First-principles data

Q: What does PET-OMAD-S (machine-learned potential) give for Rb2LuGaBr5Cl (space group P1) (remark: doubtful: the cell and its end members may not have kept one structure)?
A: The energy of mixing from Rb2LuGaBr6 and Rb2LuGaCl6 in the R-3 structure is -4.232 meV/atom.